Computed values

* Ba4Si2N4Br2ICl [P1]: DFT-PBEsol (remark: doubtful) reciprocal of the direction-averaged inverse hole effective mass 4.449 m_0
* PdB2SiO6 [R-3]: DFT-PBEsol N(E) within ~0.2 eV of EF 0.969 states/eV per atom
* Sn2S3Se [P3m1], +2% biaxial strain in the (0001) plane: r2SCAN+D3(BJ) volume per atom 24.4 Å3/atom
* Cd3ZnSe4 (cadmium zinc selenide) [P-43m]: DFT (LDA) calculated E_gap 0.44 eV